AlGaSc2O6 in R3 was studied in GGA-PBE, where its computed width of the largest electronic gap close to E_F equals 4.539 eV and its computed HOMO-LUMO gap equals 4.539 eV. Within GFN1-xTB (tight binding), Ge5Si2 in C2/m is found to have a computed width of the largest electronic gap close to E_F of 0.306 eV and a computed HOMO-LUMO gap of 0.306 eV.